Ru at the Σ9 (114)[1-10] symmetric tilt grain boundary in bcc Mo, one solute atom per 0.84 nm² | GGA-PBEsol (remark: the same calculation in r2SCAN missed its lab check) | impurity segregation energy from substitutional solution in bulk molybdenum, energetically most favourable site (negative if bound): -1.11 eV